Simulation summary

Nd₂NiSi₃ (neodymium nickel silicide) [P6̄m2]
functional: r²SCAN
magnetization M: 1.12 Bohr magnetons per atom

CoO (cobalt oxide) [P6₃/mmc], fixed FeO cell
functional: PBE
magnetization M: 0.00 Bohr magnetons per atom

TiReSe₄ (titanium rhenium selenide) [P6̄m2], external pressure of 1.5 GPa
functional: LDA
magnetization M: 0.00 Bohr magnetons per atom

CoTiF₆ (cobalt titanium fluoride) [Fm3̄m], (001) biaxial strain, ε = -4.5%
functional: SCAN
remark: not the ground state
magnetization M: 0.38 Bohr magnetons per atom

FePtPd₂Ni₄ intermetallic [Pmm2]
functional: PBEsol
magnetization M: 0.79 Bohr magnetons per atom

Mn₄Se₃Te [Pmm2], under uniaxial strain of -3.6% in the [100] direction
functional: r²SCAN
magnetization M: 0.00 Bohr magnetons per atom

Fe₂PdMn intermetallic [P3m1], (0001) biaxial strain, ε = +2%
functional: PBEsol
remark: not the ground state; doubtful
magnetization M: 0.51 Bohr magnetons per atom

MnFePtNi intermetallic [Pmm2]
functional: PBEsol
magnetization M: 0.00 Bohr magnetons per atom

VO₂(B), under biaxial strain of +1.6% in the (001) plane, other dimensions fixed
functional: PBE
magnetization M: 0.33 Bohr magnetons per atom

Ru₅Co intermetallic [P3̄m1], (0001) biaxial strain, ε = -1.5%
functional: PBE
magnetization M: 0.19 Bohr magnetons per atom

IrFe intermetallic [R3̄m]
functional: r²SCAN
magnetization M: 0.00 Bohr magnetons per atom

HfCoNiSi2 [I-4m2]
functional: r²SCAN
magnetization M: 0.22 Bohr magnetons per atom

CsMnBO₃ [P2₁3]
functional: PBE+U
magnetization M: 0.00 Bohr magnetons per atom

IrRu2Co [P-6m2]
functional: PBE
remark: doubtful
magnetization M: 0.31 Bohr magnetons per atom

MnPd₂ intermetallic [Pnma], (001) biaxial strain, ε = -2%
functional: PBEsol
magnetization M: 0.00 Bohr magnetons per atom

TiAlO₃ (titanium aluminum oxide) [R3c], under uniaxial strain of +2% in the [11̄00] direction
functional: PBEsol
magnetization M: 0.20 Bohr magnetons per atom